Simulation summary

ScInGa4Al6N12 (P1) | DFT-r2SCAN | Sc–neighbour distance averaged over the 4 closest atoms 2.074 Å